Computed values

Crystal  Symmetry  Functional  EFG Vzz (V) [×10²¹ V/m²]  EFG asymmetry parameter η at the V site  Modulus of the vanadium nuclear quadrupole coupling e²Qq/h [MHz]  Highest V NQR frequency [MHz]  EFG Vzz (W) [×10²¹ V/m²]  EFG asymmetry parameter η at the W site
hexagonal VWCo6  P-6m2  r²SCAN  -0.98  0.00  1.23  0.263  -4.69  0.00